Computed values

compound  system  theory  remark  result
amorphous O66.67Zr33.33  Ti-for-Zr substitution, configurational average over sites, EF − E_VBM = 0 eV, elemental reservoirs Ti and Zr, both in the ω structure (P6/mmm)  r²SCAN  the same calculation in HSE06 failed its lab check; a learned potential made the glass  formation energy in charge state +1 1.37 eV; formation energy in charge state 0 1.54 eV; formation energy in charge state -1 4.66 eV; formation energy in charge state -2 8.56 eV
amorphous N0.5714Si0.4286  Eu-for-Si substitution, site average  HSE06  this method missed its lab check in oxides; a learned potential made the glass  vertical (Franck–Condon) 0 → -1 transition level above the VBM 1.90 eV; 0 → -1 charge transition level below the conduction band bottom, atoms fixed in the relaxed structure of charge state 0 2.34 eV; vertical (Franck–Condon) -1 → -2 transition level above the VBM 3.86 eV; -1 → -2 charge transition level below the conduction band bottom, atoms fixed in the relaxed structure of charge state -1 0.35 eV; vertical (Franck–Condon) -2 → -1 transition level above the VBM 2.33 eV; -2 → -1 charge transition level below the conduction band bottom, atoms fixed in the relaxed structure of charge state -2 1.89 eV
amorphous Al2O3  interstitial H, mean over sites  HSE06  this method failed its lab check; a learned potential made the glass  Anderson effective correlation energy U for the 0 charge state -3.26 eV
amorphous B2O3-MgO-Al2O3-SiO2 (molar ratio 45.6:30.4:14.4:9.6)  -  r²SCAN  a learned potential made the glass  ε(0) 5.346